First-principles data

Within PBE+D3(BJ), In$_{2}$Ga$_{2}$SSe$_{3}$ (P3m1) is found to have a lattice constant a of 3.856 Å and a lattice constant c of 16.37 Å. Ta substituting for Ti in Ti3MnO8 (P63mc) (1 in 6) was studied in GGA-PBE, where its lattice constant a equals 5.992 Å, its lattice constant c equals 9.069 Å, its mean distance from the doped site to its 6 nearest neighbours equals 2.006 Å and its change in volume per atom equals 4.377 %.